[HSE06 on r2SCAN+rVV10 geometries] Be/Zr co-doped rocksalt GaN with 25% Be and 25% Zr on the cation sites, stress-free, Ga24Be12Zr12N48 SQS supercell, one configuration (remark: the same calculation in r2SCAN+rVV10 missed its lab check): E − Ewz = 455.6 meV per formula unit